Computed values

compound	symmetry	theory	ΔH_f [eV atom⁻¹]
C10H18O4Sn2	P-1	r²SCAN+rVV10	-0.3